DFT results

BaZn₂InSn in P4/nmm, (100) slab, 7.0 Å thin film by HISS => density of states within about 0.2 eV of the Fermi level 0.371 states/eV per atom
CaIrGa₄ in Pmma, (001) slab, 20.7 Å thin film by r2SCAN meta-GGA => density of states within about 0.2 eV of the Fermi level 0.334 states/eV per atom
Hf₂PtGe₂ in C2/m, (010) slab, 8.1 Å thin film by r2SCAN+SOC => density of states within about 0.2 eV of the Fermi level 0.633 states/eV per atom
RuRh3, (100) film, about 8 Å thick by AM05 => density of states within about 0.2 eV of the Fermi level 1.701 states/eV per atom
YRh₃P in I4mm, (100) slab, 7.9 Å thin film by DFT (PBEsol) => density of states within about 0.2 eV of the Fermi level 0.576 states/eV per atom
Ta2Ru3Al in P4/mmm, (101) surface, 8.8 Å film by AM05 => density of states within about 0.2 eV of the Fermi level 0.672 states/eV per atom
Cu3Ti-type Cu₃Sn, (001) slab, 14.3 Å thin film by vdW-DF2 => density of states within about 0.2 eV of the Fermi level 0.366 states/eV per atom
Pd₃Te₂ in Cmcm, (110) slab, 3.7 Å thin film by r2SCAN meta-GGA (remark: doubtful) => density of states within about 0.2 eV of the Fermi level 0.556 states/eV per atom
CuFe2S3 in Pnma, (010) surface, 4.8 Å film by r2SCAN meta-GGA => density of states within about 0.2 eV of the Fermi level 0.586 states/eV per atom
NiZnAs in P4/nmm by OFR2 => density of states within about 0.2 eV of the Fermi level 0.447 states/eV per atom
K₂N₂Cl in C2/m, (010) slab, 8.4 Å thin film by r2SCAN meta-GGA => density of states within about 0.2 eV of the Fermi level 0.640 states/eV per atom
MnFeS₂ in P-4m2, 2D sheet, layer count 1 by HSE06+D3(BJ) => density of states within about 0.2 eV of the Fermi level 0.307 states/eV per atom, spin polarisation near the Fermi level 98.63 %, largest spin moment on one atom 3.916 μB
La3Pd2Sn4 in C2/m, (010) surface, 9.4 Å film by r2SCAN meta-GGA => density of states within about 0.2 eV of the Fermi level 0.573 states/eV per atom
Ti₂Ge in I4/mmm, (001) slab, 14.3 Å thin film by r2SCAN+SOC => density of states within about 0.2 eV of the Fermi level 1.083 states/eV per atom
V3Ru2Fe2, (0001) film, about 12 Å thick (on the ordered crystal's own axes) by r2SCAN meta-GGA (remark: doubtful) => density of states within about 0.2 eV of the Fermi level 0.601 states/eV per atom, spin polarisation near the Fermi level -0.66 %, largest spin moment on one atom 2.837 μB
Ti2CSb in P63/mmc, (10-10) surface, 11.1 Å film by HSE06 hybrid DFT => density of states within about 0.2 eV of the Fermi level 0.584 states/eV per atom
Y2Rh2In in Immm by DFT (PBEsol) => density of states within about 0.2 eV of the Fermi level 0.613 states/eV per atom, shear modulus (Hill average) 35.29 GPa, Young's modulus (Hill average) 95.81 GPa, Poisson's ratio (Hill average) 0.358, longitudinal speed of sound in a polycrystal 4.460 km/s, transverse speed of sound in a polycrystal 2.100 km/s
Ta₃V₃Rh₂ in R32, (10-10) slab, 10.0 Å thin film by r2SCAN meta-GGA => density of states within about 0.2 eV of the Fermi level 1.067 states/eV per atom
MgLaPd₂Ge₂, slab model of the (10-10) surface, roughly 8 angstroms thick, using the ordered phase's crystallographic axes, outermost palladium atoms replaced by nickel by r2SCAN meta-GGA => density of states within about 0.2 eV of the Fermi level 0.492 states/eV per atom
TaCu, slab model of the (101) surface, thickness ≈ 10 Å, indexed as {221} in the underlying cubic cell, Ni substituted for the outermost Cu by HSE06 hybrid DFT => density of states within about 0.2 eV of the Fermi level 0.562 states/eV per atom
AuCu₂ in I4/mmm by HSE06 hybrid DFT => density of states within about 0.2 eV of the Fermi level 0.231 states/eV per atom, mean Fermi velocity 12.80 10⁵ m/s
NbMoS2Se2 in Cm by HSE06+D3(BJ) => density of states within about 0.2 eV of the Fermi level 0.341 states/eV per atom
YScAg4 in Cmmm, (100) surface, 5.1 Å film by rev-vdW-DF2 => density of states within about 0.2 eV of the Fermi level 0.956 states/eV per atom
Ti₂NbC, slab model of the (100) surface, ≈10-Å-thick layer, indices in the ordered crystal's lattice basis by DFT (PBEsol) => density of states within about 0.2 eV of the Fermi level 1.049 states/eV per atom